Computed values

Task: estimate the PBEsol (partly with r2SCAN force constants) + T-matrix and Boltzmann transport result for Co on the Si site in 4H-carborundum (4H polytype, hexagonal (h) Si site, charge +1, no free-carrier scattering, 1e20 defects/cm³, 300 K, relaxation-time approximation) (remark: the same calculation in r2SCAN missed its lab check on dopants that give free carriers; the defect's scattering is probably a little low; from a small supercell, whose images affect the defect strongly).
Answer: upper cutoff frequency for 50% of the cumulative phonon thermal conductivity 3.2 THz and MFP at the 50% point of the phonon thermal conductivity accumulation function 1300 nm